Computed values

HSE06 gives CuAu-I-type IrMn ([110], [001] shear strain component = +5.4%) a net spin moment of 0.00 μB/atom.